Computed values

- CaFeZnP in P4/nmm: r2SCAN meta-GGA d(log moment)/d(log volume) 1.09, incompressibility K 55.4 GPa
- Tl2SnAs2O6 in P-3m1: r2SCAN+rVV10 number of electrons in occupied 2p states per O atom 4.9, O 2p-band center vs. VBM (occupied states) -3.21 eV
- La3Rh3Ga in Cmcm: r2SCAN meta-GGA mean imaginary part of the interband dielectric function from 800 to 2500 nm 42
- FrNiCl3 in P63/mmc: r2SCAN+U+rVV10 effective mass of electrons in the (001) plane 12 m0, electron effective mass me* along the c direction 19 m0
- Fe2CrSe4 in P-1: r2SCAN meta-GGA cell volume per atom 19.7 Å3/atom
- C8H17N3O5 in P21: r2SCAN+rVV10 hole effective mass along c 12 m0, m*h,b 31 m0
- Na3Tl4AgI8 in R-3m: r2SCAN+rVV10 principal component of the electric field gradient at the sodium site 0.106 ×10²¹ V/m², EFG asymmetry parameter η at the Na site 0.41, modulus of the sodium nuclear quadrupole coupling e²Qq/h 0.265 MHz, highest NQR transition frequency for Na 0.136 MHz, principal component of the electric field gradient at the silver site 0.34 ×10²¹ V/m², EFG asymmetry parameter η at the Ag site 0.00
- Ba2GdSbO6 in R-3: r2SCAN meta-GGA net magnetic moment μ 0.70 μB/atom
- ZnGaF5 in Immm: r2SCAN meta-GGA ΔHf -2.71 eV per atom
- TaNb5Te12 in C2/m: r2SCAN+rVV10 cell volume per atom 27.4 Å3/atom
- V4Rh5Sb5 in I-4: r2SCAN shifted to the HSE06 gap theoretical optical absorption onset relative to Eg 0.22 eV, direct optical absorption onset E_onset at 10 μm⁻¹ 1.63 eV, absorption coefficient at 589 nm from direct transitions 55 per μm, ideal solar cell efficiency for a 0.5 μm thick absorber with direct absorption only 26.7 %
- Ag6ZrF12 in R-3: r2SCAN meta-GGA electronic density of states at the Fermi level N(EF) 0.46 per eV per atom